Simulation summary

- Ba2LaNbO6 (space group R-3), Mo substituting for Nb, 1 in 4: OFR2 computed largest spacing between adjacent energy levels near the Fermi level 2.227 eV, computed energy gap between occupied and unoccupied states 0.047 eV
- Cd₂Zn₂SSe₃ (space group No. 38), Te-for-Se substitution (Te_{Se}) (site 2 of 2), 1-in-12 replacement: HSE06 computed largest spacing between adjacent energy levels near the Fermi level 1.737 eV, computed energy gap between occupied and unoccupied states 1.737 eV
- rubidium bisulfide (space group R3m), substitutional potassium impurity at the rubidium site, on 1 of 12 sublattice sites: optB88-vdW computed largest spacing between adjacent energy levels near the Fermi level 3.042 eV, computed energy gap between occupied and unoccupied states 3.042 eV
- Sc₂In₂GaN₅ (space group No. 71), neutral Ga-on-Sc antisite defect (Ga_{Sc}), 30-atom simulation cell: PBEsol computed largest spacing between adjacent energy levels near the Fermi level 1.014 eV, computed energy gap between occupied and unoccupied states 1.014 eV